Computed values

crystal	space group	system	method	remark	result
ordered Mg0.2Cd0.8S0.8Te0.2	R3m, no. 160	ε_[0001] = -1.2%, uniaxial	HISS	-	volume 26.2 Å³/atom
ordered Mg0.4Cd0.6S0.8Te0.2	R3m, no. 160	-	PET-OMat-S (machine-learned potential)	-	bulk modulus 48 GPa
CdAl4Sb4O	R3m	-	HSE06	-	density 4.482 g/cm³; mean distance to the nearest neighbour 2.454 Å; lattice constant a 4.290 Å; lattice constant c 50.45 Å; mean distance from the O site to its first shell of neighbours 1.745 Å
C3 Nb1 Ta2 V1	R3m, no. 160	-	PET-OMat-S (machine-learned potential)	without LO-TO splitting	highest zone-center phonon frequency 692 cm-1
ordered YCo2Si0.5Ge0.5	Amm2, no. 38	spins antiparallel between neighbouring (010) planes	HSE06	-	calculated band gap 0.00 eV
Np1 Os2 Si2	I4/mmm, no. 139	-	HSE06	-	density of states within about 0.2 eV of the Fermi level 0.355 states/eV per atom; spin polarisation near the Fermi level 4.74 %; largest spin moment on one atom 3.679 μB
Co4 Ga2 Mg1 Ta1	P4/mmm, no. 123	-	r2SCAN	doubtful: two programs disagree under PBEsol	extinction coefficient at 589 nm 2.678; extinction coefficient at 193 nm 1.979
Au2 Cd1 Ge1 S4	Amm2, no. 38	-	MACE-MPA-0 (machine-learned potential)	doubtful: it relaxed to a cell whose proportions differ from the given one's by over 8%	volume 23.5 Å³/atom
ordered Ba2.5Sr0.5LaCd4	I4/mmm, no. 139	-	HSE06	-	density of states within about 0.4 eV of the Fermi level 0.745 states/eV per atom
SnGe6Se3Te4	R3m	-	r2SCAN+rVV10	-	lattice constant a 4.108 Å; lattice constant c 74.30 Å; density 5.973 g/cm³; mean distance to the nearest neighbour 2.778 Å
hexagonal SrNiO3	P63/mmc	at 3 GPa	r2SCAN+rVV10	-	volume 11.4 Å³/atom
NbRuFeIn	F-43m	-	PBEsol	-	elastic constant C44 102.3 GPa; Poisson's ratio (Hill average) 0.310; longitudinal speed of sound in a polycrystal 5.865 km/s; transverse speed of sound in a polycrystal 3.076 km/s; elastic Debye temperature 416.6 K